With HSE06, we obtain for a B atom occupying a Si lattice site complexed with a B atom occupying a Si lattice site in 4H-SiC (lowest formation energy configuration for each q) (remark: not checked against measurements) a V_rel (q = 0) of -9.7 Å³, a rate of change of formation energy with (001) in-plane biaxial tensile strain at charge 0 of 253 meV/%, a rate of change of the formation energy with uniaxial-stress tensile strain along [100], q = 0, lowest value over orientations of 43 meV/% and a highest slope of formation energy vs. tensile strain among defect orientations, uniaxial stress along [100], charge 0 of 139 meV/%.
Calculations on SiCl4 + AlH3 → SiHCl3 + AlH2Cl (gas-phase ligand exchange) with transition-state theory with Eckart tunneling on PBE0-D3(BJ)//ωB97X-D3(BJ) (remark: not checked against measurements) yield a decadic logarithm of the reaction rate constant in cm³ per molecule per second at 100 °C in the high-pressure limit of -13.3, a decadic logarithm of the reaction rate constant in cm³ per molecule per second at 200 °C in the high-pressure limit of -13.3, a decadic logarithm of the reaction rate constant in cm³ per molecule per second at 300 °C in the high-pressure limit of -13.3 and a decadic logarithm of the reaction rate constant in cm³ per molecule per second at 400 °C in the high-pressure limit of -13.2.
Calculations on the 12 In atoms in amorphous InGaZnO_x (In/Ga/Zn molar ratio 1/4/1) (undefected host, quenched structure no. 2) with r2SCAN with semicore states (remark: such values missed their lab check, which had only other elements; a learned potential made the glass) yield an average absolute nuclear quadrupole coupling constant C_Q of ¹¹⁵In across all sites of 227 MHz, a mean absolute value of C_Q (e²qQ/h) for ¹¹⁵In in the 7 InO5 polyhedra of 253 MHz and a mean absolute value of C_Q (e²qQ/h) for ¹¹⁵In in the 4 InO6 polyhedra of 182 MHz.
Calculations on the gas-phase dissociative ionization e⁻ + BOBr → BBr + O⁺ + 2 e⁻ with PBE0-D3(BJ)//ωB97X-D3(BJ) (remark: not checked against measurements) yield a thermochemical reaction threshold ΔE(0 K) of 22.15 eV.
Calculations on F on O's site in amorphous In-Ga-Zn oxide (In:Ga:Zn = 2:1:3) (at an O site originally bonded to Zn at 1.88 Å, Zn at 1.92 Å, In at 2.04 Å) with HSE06 (remark: a learned potential made the glass; not checked against measurements; one site in one model) yield a charge-state transition level (+/-) under the CBM of -0.74 eV.
With r2SCAN + Boltzmann transport with a constant relaxation time, we obtain for C14 MoBe2 [P63/mmc] (crystal structure from r2SCAN) (remark: this method missed its lab check on Hall coefficients for a constant mean free path; the mean Hall coefficient's sign depends on the scattering that is assumed) an ordinary Hall coefficient for B ∥ a and ωcτ ≪ 1 at 295 K (RH < 0 for electrons) of -4.10 ×10⁻¹⁰ m³/C, a RH (ordinary, B → 0, B ∥ c, T = 295 K, negative if electron-like) of 2.25 ×10⁻¹⁰ m³/C and a direction-averaged ordinary low-field Hall coefficient RH at 295 K (negative for electrons) of -1.98 ×10⁻¹⁰ m³/C.
Calculations on an Ag atom occupying an In lattice site in ZnInGaO4 [R3m] with r2SCAN (remark: the spin is unsure) yield an Ag site-projected magnetic moment inside the PAW augmentation sphere, defect charge 0 of 0.72 μB and an Ag site-projected magnetic moment inside the PAW augmentation sphere, defect charge -1 of 0.46 μB.
With DD-PBE0 on r2SCAN+rVV10 geometries, we obtain for layered perovskite Sr3Ti2O7 (Ruddlesden-Popper) with 1 La and 1 Na in place of Sr for every 2 formula units (most stable configuration found, fully relaxed cell, P1 symmetry) (remark: not checked against measurements) a calculated bandgap of 3.82 eV.